Simulation summary

When orpiment (arsenious sulfide) is calculated with DFT-r2SCAN (remark: doubtful: it includes the strain energy of another functional's geometry), the E_f is -0.18 eV atom⁻¹. In the lab, As2S3 (P21/c) shows a formation enthalpy of -22.156 kcal/mol (orpiment, 298 K). We ran DFT-PBEsol on NbMnO3 (No. 148) and found that its E_f is -2.11 eV atom⁻¹. When Au3Cu3Pt2 (No. 10) is calculated with MACE-MPA-0 (machine-learned potential), the E_f is -0.03 eV atom⁻¹. When ordered ZnSn0.5Ge0.5As2 (No. 40) is calculated with PET-OMat-S (machine-learned potential), the E_f is -0.14 eV atom⁻¹. When Sc6AsP4Bi (No. 12) is calculated with MACE-MPA-0 (machine-learned potential), the E_f is -1.28 eV atom⁻¹. When Y2GeCl2 (No. 166) is calculated with DFT-r2SCAN (remark: doubtful: it includes the strain energy of another functional's geometry), the E_f is -1.92 eV atom⁻¹. We ran DFT-r2SCAN on In3CuCo4 (No. 156) and found that its E_f is 0.36 eV atom⁻¹. When RuCo3Y2Ge4 (No. 115) is calculated with WC (remark: doubtful: it includes the strain energy of another functional's geometry), the E_f is -0.67 eV atom⁻¹. When TeAsI (No. 5) is calculated with r²SCAN+D3(BJ), the E_f is -0.16 eV atom⁻¹. We ran DFT-r2SCAN on SnPb2S2Te (No. 164) and found that its E_f is -0.50 eV atom⁻¹. We ran PET-OMat-S (machine-learned potential) on Fe2V3 (No. 123) and found that its E_f is -0.13 eV atom⁻¹. We ran BEEF-vdW on NiFe3 (No. 10) and found that its E_f is 0.00 eV atom⁻¹. We ran r²SCAN+D3(BJ) on Zr2Si (I4/mmm) and found that its E_f is -0.77 eV atom⁻¹. In experiments on Zr2Si (I4/mcm), the formation enthalpy is -209.2 kJ/mol. We ran DFT-r2SCAN on La2SrSe2F4 (No. 139) and found that its E_f is -3.66 eV atom⁻¹. We ran DFT-PBEsol on CoTaSc2 (No. 44) and found that its E_f is -0.06 eV atom⁻¹. We ran PET-OMat-S (machine-learned potential) on Sn2AuSb3 (No. 8) (Cm order) and found that its E_f is 0.00 eV atom⁻¹. We ran DFT-PBEsol on strontium iron niobate (No. 87) (remark: not the ground state) and found that its E_f is -2.60 eV atom⁻¹. When Sn2CdTe3 (No. 139) is calculated with DFT-HSE06 (remark: doubtful: it includes the strain energy of another functional's geometry), the E_f is -0.30 eV atom⁻¹. When Al2Ti2HfN5 (No. 166) is calculated with DFT (LDA) (remark: doubtful: it includes the strain energy of another functional's geometry), the E_f is -1.85 eV atom⁻¹. When AuRbF6 (No. 166) is calculated with DFT-HSE06 (remark: doubtful: two programs disagree under PBEsol), the E_f is -1.51 eV atom⁻¹. When CoRh3 (No. 194) is calculated with PET-OMat-S (machine-learned potential), the E_f is 0.04 eV atom⁻¹. When WN (P63/mmc) is calculated with RPA@r²SCAN, the E_f is -0.05 eV atom⁻¹. As measured, WN (phase not stated) has a formation enthalpy of -24 kJ/mol. When Fe9Y2Lu (No. 166) is calculated with SOGGA (remark: doubtful: it includes the strain energy of another functional's geometry), the E_f is -0.06 eV atom⁻¹. When MgTiN2 (I41/amd) is calculated with DFT-HSE06, the E_f is -1.41 eV atom⁻¹.